Within HSE, Zr on Hf's site in HfO2 (Pca21) (charge -1, spin 1/2, about C1 symmetry, nucleus: Hf with 7 O at 2.06 to 2.22 Å, 3.51 Å from the atom with the most spin) (remark: hardly checked against measurements for such a metal; the electron may be partly the host's own; the isotropic part lacks core polarization) is found to have an A_iso(¹⁷⁷Hf) of 24.8 MHz and an axial part (A∥ − A_iso)/2 of the ¹⁷⁷Hf hyperfine tensor of -0.72 MHz.